* monoclinic In2Si2O7 in C2/m: DFT (r2SCAN) average self-force constant of In 267 N/m, average self-force constant of Si 723 N/m, average self-force constant of O 318 N/m